| crystal | case | method | remark | result |
|---|---|---|---|---|
| Mn at the Σ3 (111)[11̄0] STGB in bcc Mo | substitutional at Mo site, 2.91 solute atoms/nm² | DFT-PBEsol | the functionals differ on the solute's moment | Mn impurity moment 0.00 μ_B |
| the gas-phase reaction [AlH2F]2 → 2 AlH2F | - | a collision-limit estimate on ωB97M(2)//PBE0-D3(BJ) | not checked against measurements | log10 of the upper-bound first-order rate constant (s⁻¹) in the high-pressure limit at 200 °C -0.9; log10 of the upper-bound first-order rate constant (s⁻¹) in the high-pressure limit at 300 °C 2.4; log10 of the upper-bound first-order rate constant (s⁻¹) in the high-pressure limit at 400 °C 4.7 |
| SiMe3(NMe2) adsorbed on amorphous HfO2 with 6.7 OH per nm² | 0.84 intact molecules per nm² | ωB97M-V//r²SCAN+rVV10 | not checked against measurements; one small patch, and a learned potential made the glass | electronic adsorption energy ΔE_ads, exothermic negative -1.32 eV |
| a-SiO₂ with an OH site density of 4.1 sites/nm² | reaction O-[C4H12NSi]* + Zr(NMe2)4 → O-Zr(NMe2)3* + [C4H12NSi]NMe2 (Zr(NMe2)4 = tetrakis(dimethylamido)zirconium) at a full inhibitor layer of bis(dimethylamino)dimethylsilane (bound by SiMe2(NMe2)2 + H* → SiC4H12N* + C2H7N; 2.1 per nm²), simulation cell cross-section 1.45 nm² | ωB97M-V//r²SCAN+rVV10 | not checked against measurements; one patch of a glass that a learned potential made; the slab has a lower form | ΔE, separated reactants → adsorbed products -0.20 eV; reaction energy from the separated reactants to the separated products -0.38 eV |
| NH* → H* + N* on the Si-terminated IrSi(011) surface (b < a < c setting) | - | harmonic transition-state theory on optB88-vdW//rev-vdW-DF2 | the same calculation in rev-vdW-DF2 missed its lab check on barriers | decadic logarithm of the forward rate coefficient in s⁻¹ at 200 °C -1.8; decadic logarithm of the forward rate coefficient in s⁻¹ at 300 °C 0.8; decadic logarithm of the forward rate coefficient in s⁻¹ at 400 °C 2.7; 300 °C reverse rate constant per site at unit coverages, log10(k/s⁻¹) 5.7 |
| hydroxylated α-Al₂O₃(0001) surface with 15.3 bridging OH groups per nm² | surface O atom (bonded to 2 Al, and to Ta of the adsorbate; level with the adsorbate-free surface's top heavy atom) beside the adsorbed product of the step O-H* + TaCl5 → O-TaCl4* + HCl, surface coverage 0.73 nm⁻² | r²SCAN+rVV10 | the product may have lower forms | shortest O–Al bond 1.88 Å; distance from O to its farthest bonded Al neighbor 1.98 Å; surface–adsorbate O–Ta bond length 1.89 Å |
| SiPh(OMe)3 adsorbed on Si(100)-(2×1), with one H on each dimer atom | 0.42 intact molecules per nm² | r²SCAN+rVV10 | - | surface preparation energy (distortion to the adsorption geometry) 0.01 eV; molecular deformation energy on adsorption 0.05 eV; adsorbate-surface interaction energy relative to the deformed fragments -0.57 eV; nonlocal dispersion contribution to the adsorption energy -0.43 eV |
| interstitial C near the interface of SiO₂ on the polar faces of 4H-SiC | 4.2 Å into the 4H-SiC from interface 1, the Si face, (0001), of 4H-SiC against SiO2, bonded to 1 C + 2 Si at charge +2, bonded to 1 C + 3 Si at charge -2, Fermi level at the VBM of 4H-SiC, against graphite | DFT-HSE06 | one site in one model; not checked against measurements | E_form(q = +2) 3.76 eV |
| gas-phase ion-pair formation e⁻ + SiH(OMe) → SiH⁻ + OCH3⁺ (rearranged) + e⁻ | - | ωB97M-V//ωB97X-D3(BJ) | not checked against measurements | thermodynamic threshold (T = 0 K) 10.71 eV |
| Hf in place of one Si atom in the top plane of the Ru/Si-terminated CsCl-type RuSi(110) surface | - | rev-vdW-DF2 | this method missed its lab check on pure metals | reaction energy ΔE for host + Hf(s) → Hf-substituted host + Si(s) -0.67 eV; energy of segregation from the corresponding site 4.2 Å deep to this site (negative if favorable) -0.21 eV |
| lanthanum- and fluorine-doped tetragonal Hf₀.₅Zr₀.₅O₂ (space group P42/nmc) with La on 3.12% of the cation sites and F on 1.56% of the anion sites | stress-free, Zr₁₆Hf₁₅LaO₆₃F SQS supercell, one configuration | DFT-HSE06 | not checked against measurements; the tetragonal cell is distorted, and is tetragonal only on average | minimum pseudocubic lattice parameter 5.102 Å; pseudocubic lattice parameter bpc, with apc ≤ bpc ≤ cpc 5.111 Å; longest pseudocubic lattice parameter 5.245 Å |
| a-Ta₂O₅ with an OH site density of 4.7 sites/nm² | bis(ethylcyclopentadienyl)ruthenium adsorbed on a full inhibitor layer of (dimethylamino)trimethylsilane (bound by SiMe3(NMe2) + H* → SiC3H9* + C2H7N; 3.9 per nm²), less one molecule per cell,, lateral cell area 1.27 nm², under 10 Pa of gas | transition-state theory on HSE06-D3(BJ)//r²SCAN+rVV10 | not checked against measurements; crowded by its periodic images; one patch of a glass that a learned potential made; the slab has a lower form; with estimated vibrations | log10(θ) at adsorption-desorption equilibrium for the intact molecule, 250 °C, reactions ignored -7.5 |